Simulation summary

At the WC level, Ga5AlP4As2 (space group P3m1) (-2% uniaxial strain along [11-20]) shows a computed smallest valence-to-conduction band gap at the same k-point of 0.771 eV. According to r2SCAN meta-GGA, L12 TiPd3 (space group Pm-3m) (+1.5% biaxial strain in the (111) plane, other dimensions held) has a lowest q = 0 optical phonon frequency ν_opt (minus sign if imaginary) of 119.4 1/cm. According to r2SCAN meta-GGA, Li2TlGaTe4 (space group I-4) has a volume of 32.3 Å^3/atom. At the TASK level, RbKCdS2 (space group I-4m2) shows an electron band mass of 0.40 m_e. According to LDA+SOC, MgHgS2 (space group Pmn21) has a formation enthalpy of -0.90 eV atom⁻¹. According to rVV10, ZrPtSSe3 (space group P3m1) has a lowest q = 0 optical phonon frequency ν_opt (minus sign if imaginary) of 27.56 1/cm. At the HSE06+D3(BJ) level, Ga6Se5S (space group P3m1) shows a computed smallest valence-to-conduction band gap at the same k-point of 1.850 eV, a hole eff. mass (directional harmonic avg.) of 0.303 m_e, a shear modulus (VRH average) of 24.09 GPa, a Young's modulus (Voigt–Reuss–Hill average) of 59.67 GPa, a stiffness matrix element C11 of 111.6 GPa and a stiffness matrix element C12 of 28.78 GPa. At the DFT (PBEsol) level, V4CuZn (space group P4/mmm) shows a formation enthalpy of 0.01 eV atom⁻¹. According to r2SCAN+rVV10, HfWSe4 (space group C2/m) has a mean distance between the tungsten site and the 6 closest atoms of 2.570 Å. At the PET-MAD-S 1.6 (machine-learned potential) level, ordered Na0.5Li0.5SnF3 (space group R3) shows a volume of 15.4 Å^3/atom. At the DFT (PBEsol) level, NbAuAl (space group I4mm) shows a B0 of 170 GPa. At the r2SCAN meta-GGA level, Nb2Ti2C3 (space group R3m) shows a formation enthalpy of -0.78 eV atom⁻¹. At the HSE06 hybrid DFT level, Mo3Ag (space group Immm) shows a computed VBM–CBM gap of 0.00 eV. According to DFT (PBEsol), Li3Cl2At (space group Imm2) (-2.4% isotropic strain within the (001) plane) (remark: without LO-TO splitting) has an ω_max(Γ) of 391 1/cm. According to r2SCAN meta-GGA, Rb2K2OBr2 (space group I4/mmm) has an electron band mass of 0.40 m_e. At the rVV10 level, Mg2Al2S2Se3 (space group P-3m1) (-4.5% uniaxial strain along [1-100]) (remark: without LO-TO splitting) shows an ω_max(Γ) of 551 1/cm. According to LDA+U, ordered Mg0.4Zn0.6S0.2Se0.8 (space group R3m) (+0.8% isotropic strain within the (10-10) plane) has a computed smallest valence-to-conduction band gap at the same k-point of 1.465 eV. According to PET-OMat-S (machine-learned potential), La4O (space group Pm-3m) (-2.4% isotropic strain within the (110) plane) (remark: without LO-TO splitting) has an ω_max(Γ) of 289 1/cm. At the rVV10 level, ordered PdTeI0.5Br1.5 (space group Pm) shows a volume of 28.4 Å^3/atom. According to rev-vdW-DF2, PtS2Cl2 (space group C2/m) (remark: without LO-TO splitting) has an ω_max(Γ) of 427 1/cm. According to r2SCAN meta-GGA, GaAl2BP4 (space group R3m) (-2.4% biaxial strain in the (0001) plane) has an ε(0) of 10.1. At the HSE06 hybrid DFT level, ordered PtI0.5Br1.5 (space group P1) (-3% isotropic strain within the (001) plane) shows a computed VBM–CBM gap of 2.35 eV. According to PET-OMAD-S (machine-learned potential), InAsO4 (space group I41/a) has a B0 of 151 GPa. According to r2SCAN meta-GGA, CuF3 (space group P6_322) (-3% isotropic strain within the (10-10) plane) (remark: without LO-TO splitting) has an ω_max(Γ) of 558 1/cm. At the AM05 level, Ti3Ir (space group Immm) (remark: doubtful: it includes the strain energy of another functional's geometry) shows a formation enthalpy of -0.56 eV atom⁻¹. At the rVV10 level, 3R-NbSe2 (space group R3m) (-1% strain applied along the [11-20] axis) shows a lowest q = 0 optical phonon frequency ν_opt (minus sign if imaginary) of 123.2 1/cm. According to r2SCAN meta-GGA, Ta3Ni (space group Pm-3n) has a theoretical density of 15.38 g/cm3, a mean nearest-neighbour (NN) spacing of 2.607 Å, a lattice parameter along the a axis of 5.065 Å and an avg. distance from Ni to its 12 NNs of 2.831 Å. According to MACE-MPA-0 (machine-learned potential), InCu3O2 (space group R-3m) has a formation enthalpy of -0.53 eV atom⁻¹. According to HSE06 hybrid DFT, ZnTlAlSe3Te (space group P1) (-1% isotropic strain within the (001) plane) has a longest center-to-vertex distance in the Se coordination polyhedron of 2.689 Å and a (001) out-of-plane strain of 0.967 %. At the DFT (PBEsol) level, TiWS3Se (space group P3m1) shows a density of electronic states g(E) within roughly 0.2 eV on either side of the Fermi level of 0.346 states/eV per atom. According to r2SCAN meta-GGA, TaMo5 (space group P4/mmm) has a ρλ figure of merit for c-axis transport of 8.113 10⁻¹⁶ Ω m². According to HSE06 hybrid DFT, Ga4AlAs3Sb2 (space group R3m) (-2.4% biaxial strain in the (10-10) plane) has a computed smallest valence-to-conduction band gap at the same k-point of 0.383 eV, a strain energy Es of 13.19 meV/atom and a half-trace of the in-plane stress tensor (compression negative) of -3.561 GPa.